Calculated properties

α-Ga2O3 (space group R-3c), N on O's site by DD-RSH-CAM (remark: this charge state isn't settled) => dNN(N–Ga) at q = -1 1.89 Å, off-center displacement of N (charge state -1) 0.05 Å